Calculated properties

* Fe2B2O5 (P-1): PBE formation energy -1.69 eV atom⁻¹